DFT results

1. Pb7Br2Cl12 (P-6): r2SCAN+rVV10 magnetic moment per atom 0.0 μB/atom
2. YMgCu4 (F-43m): r²SCAN volume 15 A^3/atom
3. Mn4FePt5 (P4/m): r²SCAN magnetic moment per atom 0.0 μB/atom
4. Ti2Be2Al (Cmmm): r²SCAN calculated VBM–CBM gap 0.0 eV
5. PrRe2B6 (Immm): PBE formation energy from the elements -0.4 eV/atom
6. KNi2F6 (Fm-3m): r²SCAN rigidity modulus 53 GPa, Young's modulus E 136 GPa
7. ZrNbSi (P4/nmm): PBEsol isochoric thermal pressure coefficient γV at 300 K calculated with PBEsol 2.86 MPa/K
8. TaMnP (Pnma): r²SCAN compression modulus 201 GPa